First-principles data

Calculations on CeTh3O8 [R-3m] with DFT-HSE06 yield a net magnetization of 0.00 μ_B/atom.
Calculations on Mg₂NbN₃ [No. 9] with DFT-HSE06 yield a net magnetization of 0.00 μ_B/atom.
With r²SCAN+U, we obtain for Na2MnCr2O6 [Cmcm] (remark: the magnetic order is undecided) a net magnetization of 0.00 μ_B/atom.
With DFT (LDA), we obtain for HfTi₄N₆ [No. 63] a net magnetization of 0.00 μ_B/atom.
Calculations on PuCo₂B₂ [No. 139] with DFT-PBEsol yield a net magnetization of 0.96 μ_B/atom.
With DFT-r2SCAN, we obtain for Pd₃Pb₂S₂ [No. 166] a net magnetization of 0.00 μ_B/atom.
Calculations on LaAsTe [No. 62] with DFT-HSE06 yield a net magnetization of 0.00 μ_B/atom.
With DFT-r2SCAN, we obtain for La₃RhIr [No. 12] a net magnetization of 0.00 μ_B/atom.
Calculations on GdPd [Pm-3m] with DFT-r2SCAN yield a net magnetization of 0.00 μ_B/atom.
Calculations on In₁₂RuV₃O₂₈ [No. 44] with DFT-r2SCAN yield a net magnetization of 0.00 μ_B/atom.
With DFT-HSE06, we obtain for Ba5PbMo4O18 [C2] a net magnetization of 0.00 μ_B/atom.
Calculations on In8As7N [F-43m] with r²SCAN+rVV10 yield a net magnetization of 0.00 μ_B/atom.
With DFT-r2SCAN, we obtain for KLaSe₄ [No. 125] a net magnetization of 0.00 μ_B/atom.
Calculations on Ag3Zn4F12 [Im-3] with r²SCAN+rVV10 (remark: the magnetic order is undecided) yield a net magnetization of 0.05 μ_B/atom.
Calculations on Pb₁₁CuSn₄Te₁₆ [No. 1] with HSEsol yield a net magnetization of 0.00 μ_B/atom.
With r²SCAN+rVV10, we obtain for La₂Cu₂In [No. 127] a net magnetization of 0.00 μ_B/atom.
Calculations on Sr(NO₃)₂ [No. 205] with DFT-HSE06 yield a net magnetization of 0.00 μ_B/atom.
Calculations on GeSb₄Se₄ [No. 164] with r²SCAN+D4 yield a net magnetization of 0.00 μ_B/atom.
Calculations on Ru₄Ir₅ [No. 139] with DFT-r2SCAN yield a net magnetization of 0.00 μ_B/atom.
Calculations on Mg₄TeSe₂S [No. 31] with DFT-r2SCAN yield a net magnetization of 0.00 μ_B/atom.
Calculations on In₃BiSe [No. 11] with r²SCAN+rVV10 yield a net magnetization of 0.00 μ_B/atom.
Calculations on Mn2GaAl [Pmmm] with DFT-r2SCAN yield a net magnetization of 0.00 μ_B/atom.
Calculations on As8Te3 [R-3m] with r²SCAN+D4 yield a net magnetization of 0.00 μ_B/atom.
With DFT-r2SCAN, we obtain for La3BeSi3 [Imm2] (remark: the magnetic order is undecided) a net magnetization of 0.00 μ_B/atom.